With r2SCAN+rVV10, we obtain for Ba5IrBr5 in #12 an effective mass of electrons at an angle of 11° to the normal of the ab plane of 1.8 m₀, an electron effective mass me* at 11° from a of 4.0 m₀ and an electron effective mass me* along the b direction of 4.6 m₀.

With r2SCAN, we obtain for BaSiB2Se6 in #1 an effective mass of electrons at an angle of 18° to the normal of the ab plane of 0.32 m₀, a me* at 14° from [1−10] of 0.86 m₀ and a me* at 12° from [110] of 1.6 m₀.

With r2SCAN+U, we obtain for CoSc2TiO6 in #146 an effective mass of electrons in the (001) plane of 5.0 m₀ and a me* along c of 25 m₀.

Calculations on Rb3DyHo2S6 in #12 with r2SCAN+rVV10 yield an electron effective mass along a of 0.48 m₀, an electron effective mass me* along the b direction of 0.48 m₀ and a conduction-band effective mass normal to the (001) plane of 0.66 m₀.